First-principles data

MgZnSe2 in P-4m2, interstitial W, an ordered alloy by r2SCAN+rVV10 → QTAIM charge of the W atom with the defect in the +3 charge state 1.13 e, QTAIM charge of the W atom with the defect in the +2 charge state 0.90 e, QTAIM charge of the W atom with the defect in the +1 charge state 0.66 e, QTAIM charge of the W atom with the defect in the 0 charge state 0.38 e, QTAIM charge of the W atom with the defect in the -1 charge state 0.16 e